At the r2SCAN+rVV10 level, a wurtzite ZnO (0001) slab model (space group P63mc, 6 cation layers, no substrate) ((2×2) cell, OH⁻(ads) on the (+) face, H⁺(ads) on the (−) face, 3 of each per 36 Å²) (remark: not checked against measurements) shows an average metal–oxygen bond distance for O bonded to 4 cations at the positively poled surface of 2.01 angstrom, an average net atomic charge (Bader) of oxygen with 4 cation neighbors at the polarization's positive face of -1.21 e, a mean metal–OH distance for OH bonded to 3 metal atoms at the positive polar face of 2.16 angstrom and a mean q_Bader of OH bound to 3 cations (P+ surface) of -0.68 e.